First-principles data

Crystal & Space group & Method & Remark & Theoretical band-gap energy [eV] \\
\hline
Pb3 S2 Se2 Sn1 & C2/m, no. 12 & HSE06 & - & 0.58 \\
Ag1 Au1 In2 & Pm, no. 6 & PBEsol & doubtful: it relaxed to a cell whose proportions differ from the given one's by over 8% & 0.00 \\
K3 S1 Sc3 Se2 Te3 & Cm, no. 8 & optB88-vdW & - & 0.83 \\
Ag2NaTa3O9 & P-3m1 & HSE06 & - & 3.60 \\